DFT-LDA predicts that neutral interstitial H (H(i)) in face-centered cubic Pt (pure-element reservoirs, 27-atom supercell) (remark: doubtful: it includes the strain energy of another functional's geometry) has a ΔE_f of -0.02 eV. DFT (PBE) gives a neutral vacant Nb site (Va(Nb)) in NbP in I4_1md (niobium-rich, 36 atoms/cell) (remark: doubtful) a ΔE_f of 4.47 eV. PET-OMat-S (machine-learned potential) gives a neutral vacant Mg site (Va(Mg)) in MgLaGa in P31m (pure-element reservoirs, 27-atom supercell) a ΔE_f of 1.25 eV. DFT (PBEsol) predicts that a neutral vacant C site (Va(C)) (next to 1 Al and 3 V) in AlVC2 in P3m1 (pure-element reservoirs, 32-atom supercell) (remark: doubtful: it includes the strain energy of another functional's geometry) has a ΔE_f of 0.10 eV. DFT (PBE) predicts that neutral interstitial H (H(i)) in ordered Sn0.125Ge0.875 in Pmm2 (tin-rich, 32 atoms/cell) has a ΔE_f of 1.15 eV. DFT (PBEsol) predicts that a neutral vacant Sn site (Va(Sn)) in K4SnTe4 in P-43m (pure-element reservoirs, 36-atom supercell) has a ΔE_f of 3.48 eV. DFT (PBE) gives neutral antisite Ta on the Cu sublattice (Ta(Cu)) in Ba2LaCu2TaO8 in P4/mmm (pure-element reservoirs, 28-atom supercell) (remark: doubtful: it includes the strain energy of another functional's geometry) a ΔE_f of -4.05 eV. DFT (r2SCAN) gives a neutral Ta-on-Li antisite (site 2 of 3) in Li5TaO5 in C2/m (33-atom cell, from the pure elements) (remark: doubtful: it includes the strain energy of another functional's geometry) a ΔE_f of 4.54 eV. DFT (PBEsol) predicts that a neutral H interstitial in wurtzite AlAs in P63mc (36-atom cell, Al-rich) (remark: doubtful: it includes the strain energy of another functional's geometry) has a ΔE_f of 1.65 eV. DFT (r2SCAN) predicts that a neutral vacant W site (Va(W)) (14-fold site) in NbW2Mo2 in I4mm (pure-element reservoirs, 25-atom supercell) (remark: doubtful: it includes the strain energy of another functional's geometry) has a ΔE_f of 3.60 eV. DFT-LDA predicts that neutral antisite Sn on the Se sublattice (Sn(Se)) in 1T-SnSe2 in P-3m1 (selenium-rich, 27 atoms/cell) has a ΔE_f of 2.55 eV. DFT (r2SCAN) gives a neutral O vacancy in RuO2 in Pa-3 (24-atom cell, O-rich) (remark: doubtful: it includes the strain energy of another functional's geometry) a ΔE_f of 3.96 eV. DFT (r2SCAN) gives a neutral Se vacancy (next to 3 Mg and 1 Zn) in MgZnSe2 in R3m (28-atom cell, from the pure elements) (remark: doubtful: it includes the strain energy of another functional's geometry) a ΔE_f of 4.04 eV. optB86b-vdW predicts that a neutral vacant Sb site (Va(Sb)) (next to 3 S and 3 Te) in a sheet of SnSb2S2Te2 (-0.5% equibiaxial in-plane strain on a 28-atom cell, with the pure elements as reservoirs) (remark: doubtful: it includes the strain energy of another functional's geometry) has a ΔE_f of 1.08 eV. PET-MAD-S 1.6 (machine-learned potential) gives neutral antisite Bi on the Te sublattice (Bi(Te)) (next to 3 Bi) in a sheet of Bi4Sb2Te9 (pure-element reservoirs, 30-atom supercell) a ΔE_f of 0.82 eV. PET-OMat-S (machine-learned potential) gives a neutral Nb vacancy in NbMoAlC in P-6m2 (32-atom cell, from the pure elements) a ΔE_f of 3.11 eV. DFT (r2SCAN) predicts that a neutral vacant Ge site (Va(Ge)) (next to 1 Ge, 6 Pt and 1 Si) in ordered PtGe0.375Si0.625 in Pm (pure-element reservoirs, 32-atom supercell) (remark: doubtful) has a ΔE_f of 0.39 eV. DFT (PBEsol) gives a neutral vacant Ge site (Va(Ge)) (site 3 of 5) in ordered Si0.5Ge2.5N4 in Pm (pure-element reservoirs, 28-atom supercell) (remark: doubtful: the cell isn't fully relaxed) a ΔE_f of 9.42 eV. rSCAN predicts that a neutral Ag vacancy in K2AgBi in Cmcm (32-atom cell, from the pure elements) (remark: doubtful: it includes the strain energy of another functional's geometry) has a ΔE_f of 0.71 eV. MACE-MPA-0+D3(BJ) (machine-learned potential) gives a neutral vacant Zn site (Va(Zn)) (site 1 of 4) in ordered ZnSi0.75Ge0.25N2 in P1 (pure-element reservoirs, 32-atom supercell) a ΔE_f of 3.78 eV. PET-OMAD-S (machine-learned potential) predicts that a neutral vacant N site (Va(N)) (next to 1 Al) in In2AlN3 in Imm2 (pure-element reservoirs, 30-atom supercell) has a ΔE_f of 1.61 eV. MACE-MPA-0 (machine-learned potential) predicts that neutral antisite Mg on the Zn sublattice (Mg(Zn)) (site 1 of 2) in ordered Mg0.25Zn0.75O in Amm2 (pure-element reservoirs, 32-atom supercell) has a ΔE_f of -2.37 eV. DFT (PBE) predicts that a neutral vacant N site (Va(N)) (site 2 of 8) in ordered Ge2Sn0.5Si0.5N4 in P1 (pure-element reservoirs, 28-atom supercell) has a ΔE_f of 2.03 eV. DFT (PBEsol) predicts that a neutral Sr vacancy (site 1 of 2) in BaSrHfZrO6 in P4/mmm (40-atom cell, from the pure elements) has a ΔE_f of 8.56 eV. DFT (r2SCAN) gives neutral antisite Br on the I sublattice (Br(I)) in CsGeBr2I in Pm (pure-element reservoirs, 30-atom supercell) (remark: doubtful: it includes the strain energy of another functional's geometry) a ΔE_f of -0.54 eV. SCAN predicts that neutral interstitial O (O(i)) in Se in P3_121 (in-plane strain: -0.8% biaxial, plane: (0001), cell size: 27 atoms, μ_i = μ_i(pure element)) (remark: doubtful: it includes the strain energy of another functional's geometry) has a ΔE_f of -0.06 eV. r²SCAN+rVV10 gives a neutral Mo vacancy in ZrMoSe2Te2 in Pm (24-atom cell, from the pure elements) a ΔE_f of 3.32 eV. SevenNet-l3i5+D3(BJ) (machine-learned potential) gives a neutral Al vacancy (site 5 of 5) in GaAl5N6 in Cm (36-atom cell, from the pure elements) a ΔE_f of 9.93 eV. revPBE gives neutral antisite S on the Pt sublattice (S(Pt)) in a sheet of PtS2 (platinum-rich, 36 atoms/cell) (remark: doubtful: it includes the strain energy of another functional's geometry) a ΔE_f of 3.24 eV. DFT (PBEsol) gives a neutral vacant O site (Va(O)) (next to 4 Ga) in ScInGa2O6 in P3m1 (pure-element reservoirs, 30-atom supercell) a ΔE_f of 4.73 eV. PET-OMAD-S (machine-learned potential) gives a neutral Ga interstitial (Ga(i)) in CuAu-type In0.5Ga0.5As (pure-element reservoirs, 32-atom supercell) a ΔE_f of 1.70 eV. DFT (PBE) predicts that a neutral Li interstitial in GeSi7 in P-43m (32-atom cell, Si-rich) (remark: doubtful: it includes the strain energy of another functional's geometry) has a ΔE_f of 0.37 eV.